| Crystal | Symmetry | System | Method | Remark | E_surf [J m-2] |
|---|---|---|---|---|---|
| (301) tetragonal Zr2Be2Pb surface | P4/mbm | - | r2SCAN | - | 1.7 |
| (20-21) hexagonal SmRh3Si2 surface | P6/mmm | - | r2SCAN | - | 1.7 |
| (40-1) monoclinic CsCu3S2 surface | C2/m | - | r2SCAN | - | 0.3 |
| (111) orthorhombic Y2Ni4Ga3 surface | Cmce | spin-unpolarized | r2SCAN | - | 1.4 |
| (01-18) rhombohedral LuYO2F2 surface | R3m | - | r2SCAN | - | 0.9 |
| (001) tetragonal V2Ga5 surface | P4/mbm | - | r2SCAN | - | 1.6 |
| (11-20) trigonal LiScSeS surface | P3m1 | - | r2SCAN+rVV10 | - | 0.8 |
| (210) cubic Ba2DyBiO6 surface | Fm-3m | - | r2SCAN | - | 1.2 |
| mariinskite (beryllium chromite) | - | (111) face | r2SCAN+U | may be polar | 2.1 |
| Pr2Pt3 | Cmce | (131) surface | r2SCAN | - | 1.2 |
| strontium oxyapatite (Sr10O(PO4)6) | - | (10-10) face | r2SCAN | - | 0.9 |
| (0001) rhombohedral Pd3Te8 surface | R-3 | - | r2SCAN+rVV10 | - | 0.5 |
| (221) cubic trivanadium silicide surface | - | - | r2SCAN | - | 2.6 |
| (001) monoclinic SmNi3Zn9 surface | C2/m | spin-unpolarized | r2SCAN | - | 1.3 |
| TiMoTc2 | Fm-3m | (111) surface | r2SCAN+rVV10 | - | 3.6 |
| (21-30) hexagonal Rh3Cu2Sb surface | P-62m | - | r2SCAN+rVV10 | - | 2.1 |
| (10-10) hexagonal Er2Zr3Sn4 surface | P6_3/mcm | - | r2SCAN | - | 1.3 |
| (0001) rhombohedral diantimony tritelluride surface | R-3m | - | r2SCAN+rVV10 | - | 0.2 |
| Mg3ZnS4 | P-43m | (110) surface | r2SCAN+rVV10 | - | 0.7 |
| (001) tetragonal Mg2MnIr5B2 surface | P4/mbm | - | r2SCAN | - | 2.7 |
| Ti3IrN | Cmcm | (011) surface | r2SCAN | - | 2.2 |
| (130) orthorhombic Hf4NiN2 surface | Cmcm | spin-unpolarized | r2SCAN | - | 1.9 |
| L12 Mg3In | Pm-3m | (111) surface | r2SCAN | - | 0.6 |
| (31-1) monoclinic Zn2Ge2SbAs3 surface | C2 | - | r2SCAN+rVV10 | may be polar | 0.8 |